tetragonal GeSi4C5 in I-4m2 was studied in GGA-PBEsol, where its G_VRH equals 178.9 GPa, its Hill-averaged Young's modulus equals 419.8 GPa, its C11 equals 488.1 GPa, its C12 equals 22.78 GPa and its C13 equals 133.3 GPa.